With LDA, we obtain for a neutral Y vacancy in YNi2B2C [I4/mmm] (30-atom cell) an average DOS within approximately ±0.4 eV of the Fermi level of 0.340 states/eV per atom. With LDA, we obtain for hexagonal lanthanum gold arsenide (LaAuAs) [P6₃/mmc] an average DOS within approximately ±0.4 eV of the Fermi level of 0.663 states/eV per atom. Calculations on Au substituting for Ni in Pd2Ni2GeSi [P4mm] (1 in 8) with HSE06 yield an average DOS within approximately ±0.4 eV of the Fermi level of 0.219 states/eV per atom. Calculations on Au replacing Cu (site 3 of 3) in orthorhombic calcium copper aluminum germanide (Ca₂Cu₄AlGe₃) [C222] (1 in 12) with r2SCAN yield an average DOS within approximately ±0.4 eV of the Fermi level of 0.366 states/eV per atom. Calculations on Hg substituting for In (site 1 of 5) in Ba2In7Al [C222] (1 in 21) with PBEsol yield an average DOS within approximately ±0.4 eV of the Fermi level of 0.304 states/eV per atom. Calculations on trigonal tantalum tungsten molybdenum phosphide (TaW₂MoP₄) [P3m1] with HISS yield an average DOS within approximately ±0.4 eV of the Fermi level of 0.316 states/eV per atom. Calculations on Li substituting for Pd in PdCu2Sn2 [P-6m2] (1 in 6) with r2SCAN yield an average DOS within approximately ±0.4 eV of the Fermi level of 0.310 states/eV per atom. Calculations on Si replacing Ga (site 2 of 2) in tetragonal Ag-Ga-Sn compound Ag₁₂Ga₃Sn [P4/mmm] (1 in 6) with HSE06 (remark: doubtful: the k-mesh, or the interpolation on it, may be too coarse) yield an average DOS within approximately ±0.4 eV of the Fermi level of 0.297 states/eV per atom. With optB88-vdW, we obtain for a neutral vacancy on the Ta sublattice in monoclinic hafnium tantalum tin selenide (HfTa₂SnSe₈) [P2/m] (36-atom cell) an average DOS within approximately ±0.4 eV of the Fermi level of 0.264 states/eV per atom. Calculations on trigonal Mg₂Ge (magnesium germanide) [P31m] with HSE06 yield an average DOS within approximately ±0.4 eV of the Fermi level of 0.169 states/eV per atom. With r²SCAN+D3(BJ)-ATM, we obtain for a neutral Ir vacancy in La4IrSe2S [P2/m] (32-atom cell) an average DOS within approximately ±0.4 eV of the Fermi level of 0.672 states/eV per atom. Calculations on Sr substituting for U in UAl2 [Fd-3m] (1 in 8) with PBEsol yield an average DOS within approximately ±0.4 eV of the Fermi level of 1.697 states/eV per atom, a spin polarization near E_F of 45.79 % and a highest spin magnetic moment among all atomic sites of 2.066 μ_B.